When titanium ruthenium iridium oxide (TiRuIr<sub>2</sub>O<sub>8</sub>) (Imm2, no. 44) is calculated with MACE-MPA-0 (machine-learned potential), the modulus of rigidity (Hill average) is 69.86 GPa, the E<sub>Hill</sub> is 191.2 GPa, the ω<sub>max</sub>(Γ) of the simulation cell is 678.9 cm-1, the E<sub>mix</sub> (ref. RuIrO<sub>4</sub> and TiIrO<sub>4</sub>, both I41md) is 27.32 meV per atom, the Poisson's ratio (Voigt–Reuss–Hill average) is 0.368 and the polycrystalline longitudinal sound velocity is 6.340 km s⁻¹.